Calculated properties

| compound | symmetry | theory | result |
|---|---|---|---|
| Ba2Hf3O8 | C2/m | GW (G₀W₀@r²SCAN) | calculated E_g (direct) 6.46 eV; Z_VBM 0.77; QP weight at the CBM 0.84; calculated E_g^SOC 6.34 eV; calculated minimum direct band gap with spin-orbit coupling 6.44 eV |
| IrMgTb4 | F-43m | r²SCAN | magnesium electric field gradient (V_zz) -0.09 ×10²¹ V/m²; asymmetry parameter of the electric field gradient at Mg 0.00; Mg quadrupolar coupling magnitude 0.436 MHz; highest-frequency Mg NQR line 0.131 MHz |
| AuCs2F8I | Immm | r²SCAN | ratio of bulk modulus to shear modulus 2.45; longitudinal sound velocity 2.52 km s⁻¹; transverse sound velocity 1.30 km s⁻¹; average sound velocity 1.45 km s⁻¹; T_D 160 K; theoretical minimum κ_L 0.39 W m-1 K-1 |
| Ga4La3Ru2 | C2/m | r²SCAN | volume 22.2 Å3/atom |